First-principles data

SnGeSi₄ in P3m1, As on the Sn site (next to 1 Ge and 3 Si), 1 of 6 replaced by r2SCAN → calculated occupied-unoccupied gap 0.000 eV